copper dialuminide [I4/mcm], interstitial carbon atom adjacent to a copper monovacancy (C<sub>i</sub>–V<sub>Cu</sub>)
functional: RPBE + defect scattering theory
remark: not checked against measurements
residual resistivity in the dilute limit (averaged over directions): 10.7 μΩ cm per at.%

reaction Ni(CH2CHCH2)(Cp)* → Ni(cyclo[CCHCHCHCH])(CH2CHCH2)* + H* on Ni-terminated δ-Ni2Si(100) (axes b < a < c) precovered with 2.9 N(CH3)2 per nm², 1.05 nm² cell
functional: harmonic transition-state theory on rev-vdW-DF2
remark: this method missed its lab check on clean surfaces' barriers; the layer rearranges into a higher form than its reference, and a lower one may exist; may be too fast, as any rise to the separated fragments isn't counted
log10 of the reaction probability per collision from the gas (300 °C, if the layer doesn't block it): -0.9

interstitial hydrogen in amorphous indium gallium zinc oxide (In:Ga:Zn = 5:1:6), 162-atom sample no. 6
functional: HSE06 (relaxed in HSE06)
remark: a learned potential made the glass; the activation energy is too high, to judge by measurements
long-range migration barrier from the deepest site (charge +1): 1.02 eV

amorphous mixed oxide of indium, gallium and zinc in the atomic proportions 1:3:2, O vacancy with one H 2.4 Å away (charge 0; as H on metal; the missing O was bonded to 2 In, 1 Ga and 1 Zn; the metals nearest to the vacant site are In at 2.0 Å, In at 2.1 Å, Ga at 2.2 Å, Zn at 2.5 Å and Zn at 3.6 Å)
functional: hybrid DFT (HSE06)
remark: not checked against measurements; a learned potential made the glass
energy relative to the mean of the two neighbouring charge states (positive if this form is never stable): 0.89 eV